DFT results

harmonic transition-state theory on rev-vdW-DF2 predicts that the dissociation of adsorbed AlCl2 into adsorbed AlCl and Cl on Ni(111) (remark: this method missed its lab check on barriers) has a log10 of the forward rate constant in s⁻¹ (200 °C) of 11.3, a log10 of the forward rate constant in s⁻¹ (300 °C) of 11.5, a log10 of the forward rate constant in s⁻¹ (400 °C) of 11.6 and a log10 of the backward rate constant in s⁻¹ (300 °C, per site at unit coverages) of 9.7.
HISS gives Ir on Ga's site in wurtzite GaN (P63mc) (net spin 1 μB at charge +1 and 2 μB at charge 0) (remark: such values missed their lab check) a relaxation energy (charge +1, from the geometry of charge 0) of 0.67 eV, a Huang Rhys factor (charge +1, from the geometry of charge 0) of 14, an effective phonon energy (charge +1, along the +1/0 configuration coordinate) of 42 meV, a relaxation energy (charge 0, from the geometry of charge +1) of 0.68 eV, a Huang Rhys factor (charge 0, from the geometry of charge +1) of 15 and an effective phonon energy (charge 0, along the +1/0 configuration coordinate) of 42 meV.
r2SCAN ΔSCF on r2SCAN+rVV10 geometries gives an F atom (bonded to Si of the surface) of reacted F2 (split into FHO (with OH from the slab, with no bond to the surface) and F (on Si)) on α-quartz SiO2(0001) with 9.7 geminal silanols per nm² (coverage 0.70 per nm²) (remark: not checked against measurements; other products may be lower) a core-level F 1s binding-energy shift (relative to F bonded to F in gaseous F2) of -4.12 eV, an initial-state part of the F 1s shift (relative to F bonded to F in gaseous F2) of -2.47 eV and a final-state (screening) part of the F 1s shift (relative to F bonded to F in gaseous F2) of -1.65 eV.
transition-state theory on r2SCAN+rVV10 gives the reaction O-H* + MoCp2H2 → O-MoH2(C5H5)* + CpH (MoCp2H2 = bis(cyclopentadienyl)dihydridomolybdenum) on amorphous Al2O3 with 7.2 OH per nm² (1.11 nm² cell, gas at 10 Pa) (remark: not checked against measurements; one patch of a glass that a learned potential made; the slab has a lower form) a Arrhenius activation energy of desorption of the gaseous product (250 °C) of 0.57 eV, a log10 of the prefactor of desorption of the gaseous product in s⁻¹ (250 °C) of 17.8 and a log10 of the rate constant of desorption of the gaseous product in s⁻¹ (250 °C) of 12.3.